Crystal, Space group, Case, Method, Remark, Result
the gas-phase dissociative electron attachment e⁻ + B(NMe2) → B + NMe2⁻, -, -, PBE0-D3(BJ)//ωB97X-D3(BJ), not checked against measurements, thermochemical threshold at 0 K 4.70 eV
the gas-phase dissociative ionization e⁻ + Sb(SiH3) → Sb + SiH3⁺ + 2 e⁻, -, -, PBE0-D3(BJ)//ωB97X-D3(BJ), not checked against measurements, thermochemical threshold at 0 K 10.46 eV
O vacancy in the vicinity of the a-In2O3/a-HfO2 interface, -, "site in the amorphous In2O3 film, 2.6 Å off interface 2, CN = 4 (In)", TASK, one site in one model; shallow levels aren't counted; a lower structure may be missing, thermodynamically stable charge state for all Fermi levels in the gap of amorphous In2O3 2 e
hydroxylated α-cristobalite SiO2(101) with 4.9 single silanols per nm², -, "reaction O-SiMe2(NMe2)* + H2 → O-SiHMe2* + HNMe2 (co-reactant's ligand exchange; following O-H* + SiMe2(NMe2)2 → O-SiMe2(NMe2)* + HNMe2; the grafted Si is bonded to one O of the surface), 1.63 nm² surface cell", ωB97M-V//r2SCAN+rVV10, r2SCAN+rVV10 missed its lab check on barriers, "Ea (relative to the adsorbed state) 2.15 eV; ΔE‡ measured from the infinitely separated reactants 2.07 eV; Ea,rev (from adsorbed products) 1.42 eV"
the aqueous equilibrium [SiO(OH)3]⁻ + HF ⇌ [SiF(OH)4]⁻, -, -, PBE0-D3(BJ)/SMD//B3LYP-D4 with no outer waters, "not checked against measurements, and ωB97M-V/SMD's mean absolute error on binding constants is 8.1 log units", log K at 25 °C 8.8
transition state of the gas-phase silylation Nb((CH3)3CN)(N(CH3)2)3 + SiH4 → Nb((CH3)3CN)(N(CH3)2)2(SiH3) + HN(CH3)2, -, S = 0 pathway, ωB97X-D3(BJ), -, imaginary frequency magnitude 570 cm-1; Σq_Hirshfeld (atoms of reactant 1) 0.40 e
amorphous Al2O3 with 7.2 OH per nm², -, "reaction O-H* + WCl5 → O-WCl4* + HCl at a full inhibitor layer of aniline (bound by aniline + OH* → C6H6N* + H2O; 4.5 per nm²), less one molecule per cell,, 1.11 nm² cell, gas at 10 Pa", transition-state theory on optB88-vdW//r2SCAN+rVV10, "not checked against measurements; a surface atom is drawn up, over an unknown barrier; an unconfirmed saddle; one patch of a glass that a learned potential made; the slab has a lower form; with estimated vibrations", log10(k/s⁻¹) from the adsorbed state at 400 °C -0.8
gas-phase reaction IrH(CO)2⁻ → Ir(CO)2 + H⁻, -, -, ωB97M-V//ωB97X-D3(BJ), "not checked against measurements; includes a large, rough spin-orbit shift", dissociation energy at 0 K 3.49 eV
amorphous HfO2 with 6.7 OH/nm², -, "reaction O-H* + HfCp(NMe2)3 → O-Hf(C5H5)(NMe2)2* + HNMe2 (HfCp(NMe2)3 = (cyclopentadienyl)tris(dimethylamido)hafnium) at a full inhibitor layer of CF3COOH (bound by CF3COOH + OH* → C2O2F3* + H2O; 4.2 per nm²), 1.19 nm² supercell", r2SCAN+rVV10, "not checked against measurements; a surface atom is drawn up, over an unknown barrier; one patch of a glass that a learned potential made", reaction energy from the separated reactants to the adsorbed products -0.45 eV; net reaction energy with reactants and products at infinite separation 0.09 eV
β-ZrF4(100) decorated with a single ZrF4 unit, -, "added Zr atom (originally bonded to 6 F) carrying 1 py (py = pyridine), 1.54 nm² surface cell", r2SCAN+rVV10, -, "Bader charge of the Zr atom 2.82 e; total Bader charge on the ligands 0.17 e; outward displacement of the Zr atom 0.41 Å; shortest zirconium–surface bond length 2.07 Å; Nb(Zr–surface), remaining 3"
In_Mo in free-standing monolayer 2H-MoSe2, -, -, r2SCAN+rVV10, "a lower bound, as the guest's own compounds aren't counted; not checked against measurements", "E^f[D^0] at the Mo-rich limit, with solid In as the In reservoir 4.06 eV; E^f[D^0] at the Se-rich limit, with solid In as the In reservoir 2.01 eV"
the reaction Co(CH2CHCH2)(CO)3* → Co(CH2CHCH2)(CO)2* + CO* on Co/Si-terminated CoSi(100), -, -, optB88-vdW//rev-vdW-DF2, the same calculation in rev-vdW-DF2 missed its lab check, "ETS − EIS, with the adsorbed reactant as initial state 0.27 eV; apparent activation energy relative to the gas-phase reactant -1.68 eV"
one Ni atom on free-standing monolayer graphene with a single C vacancy at 6% biaxial stretching, -, -, RPBE on r2SCAN+rVV10 geometries, the same calculation in r2SCAN+rVV10 missed its lab check; the saddle is unconfirmed, "energy at the penetration transition state, referenced to the free atom -6.06 eV; energy change from an adatom on the pristine sheet to the transition state for crossing the sheet -4.63 eV"
cubic zinc telluride (ZnTe), F-43m, "Ag substituting for Zn at an intrinsic stacking fault (ISF) on (111), defect charge of -1", HSE06 on r2SCAN geometries, not checked against measurements, "dopant segregation energy at the site closest to the fault plane, taken from the side of the polar fault with the lower dopant energy, negative values meaning segregation is favored 0.001 eV"
hexagonal ZrNiGa intermetallic, P-62m, -, RPBE, not checked against measurements; the phonons aren't converged; the lattice has imaginary phonons at 295 K in one or more functionals, ρλ along the a axis at constant λ 187 ×10⁻¹⁶ Ω m²; ρ₀λ product along c (constant mean free path approximation) 9.45 ×10⁻¹⁶ Ω m²; direction-averaged ρ₀λ product (constant mean free path approximation) 25.7 ×10⁻¹⁶ Ω m²
otherwise clean Si(001)-2×1, -, "reaction F* + H* → HF(g) (recombinative desorption) at the two atoms of one dimer (Si-F and Ge-H), 2.36 nm² supercell", r2SCAN+rVV10, "its k-points omit Γ, so the gap may be too wide", highest occupied level of the slab relative to the vacuum level before the reaction -5.40 eV; energy of the slab's lowest unoccupied state relative to the vacuum level before reaction -4.77 eV; energy of the slab's highest occupied state with respect to vacuum after reaction and desorption of any gaseous byproduct -5.34 eV